YbPdCu4 intermetallic (F-43m) | DFT (r2SCAN) | 400–700 nm absorption cross section per volume of a sphere in water in the small-particle limit 21 μm²/μm³ | 700–1350 nm absorption cross section per volume of a sphere in water in the small-particle limit 3.8 μm²/μm³
VW4Mo4 intermetallic (Fmmm) | DFT (r2SCAN) | 400–700 nm absorption cross section per volume of a sphere in water in the small-particle limit 10 μm²/μm³ | 700–1350 nm absorption cross section per volume of a sphere in water in the small-particle limit 4.3 μm²/μm³